Computed values

| compound | symmetry | case | method | remark | electron effective mass [m_e] |
|---|---|---|---|---|---|
| orthorhombic Ba<sub>2</sub>YInSe<sub>5</sub> | Cmc2<sub>1</sub>, No. 36 | +1% (001) biaxial strain, out-of-plane dimension fixed | PBEsol | - | 0.20 |
| rhombohedral NaYbSe<sub>2</sub> | R-3m, No. 166 | - | mBJ+SOC | - | 0.54 |
| monoclinic SnGeSi<sub>4</sub>N<sub>8</sub> | Pm, No. 6 | -1.2% [100] uniaxial strain | GFN1-xTB (tight binding) | - | 1.54 |
| rhombohedral YGaS<sub>3</sub> | R3c, No. 161 | external pressure of 0.5 GPa | BLYP | - | 0.59 |
| orthorhombic Mo<sub>2</sub>SSe<sub>3</sub> | Pmn2<sub>1</sub>, No. 31 | -2.4% equibiaxial strain in (001) | GFN1-xTB (tight binding) | doubtful: it relaxed to a cell whose proportions differ from the given one's by over 8% | 0.88 |
| WMo3O12 | Pm | +1.2% uniaxial strain along [100] | rev-vdW-DF2 | - | 1.02 |
| hexagonal YAlN<sub>2</sub> | P-6m2, No. 187 | - | PBEsol | - | 0.14 |
| SnTiO3 | Amm2 | at 5 GPa | PBEsol | - | 0.85 |
| tetragonal SrPbHfTiO<sub>6</sub> | I-4, No. 82 | +1% equibiaxial strain in (100) | PBEsol | doubtful | 0.85 |
| rhombohedral LaYGa<sub>2</sub>O<sub>6</sub> | R32, No. 155 | - | PBEsol | - | 0.48 |
| tetragonal Sr<sub>2</sub>HfTiO<sub>6</sub> | P4/mmm, No. 123 | external pressure of 8 GPa | PBEsol | - | 0.58 |
| monoclinic Ba<sub>3</sub>Ti<sub>2</sub>SnO<sub>9</sub> | Cm, No. 8 | - | PBE | doubtful | 1.49 |